First-principles data

When O-site Cl in amorphous In-Zn mixed oxide ([In]:[Zn] = 5:1) (at the oxygen site whose three bonds to indium measured 2.04, 2.07 and 2.11 Å before defect formation) is calculated with HSE06 (remark: a learned potential made the glass; not checked against measurements; one site in one model; it settled at another place or with other bonds), the Fermi level, counted upwards from the conduction band minimum, at which the ion takes two electrons and parts into a neutral O vacancy and a distant ion (charge +1) is 1.05 eV.
We ran DD-PBE0 on F on O's site in amorphous In2O3 (at an O site originally bonded to In at 2.07 Å, In at 2.08 Å, In at 2.14 Å) (remark: a learned potential made the glass; not checked against measurements; one site in one model) and found that its Fermi level, counted upwards from the conduction band minimum, at which the ion takes two electrons and parts into a neutral O vacancy and a distant ion (charge +1) is 0.66 eV.
We ran HISS on O-site F in amorphous Ga-Zn mixed oxide ([Ga]:[Zn] = 1:1) (O site, original bond lengths 1.80 Å (Ga), 1.85 Å (Zn), 1.96 Å (Zn)) (remark: a learned potential made the glass; not checked against measurements; one site in one model; includes a lasting rearrangement of the glass) and found that its Fermi level, counted upwards from the conduction band minimum, at which the ion takes two electrons and parts into a neutral O vacancy and a distant ion (charge +1) is -0.61 eV.
When substitutional Cl at the O site in a-InGaZnO with In:Ga:Zn = 1:1:2 (averaged over sites) is calculated with HISS (remark: a learned potential made the glass; not checked against measurements; the sites that gave a value needn't be typical), the Fermi level, counted upwards from the conduction band minimum, at which the ion takes two electrons and parts into a neutral O vacancy and a distant ion (charge +1) is 0.05 eV.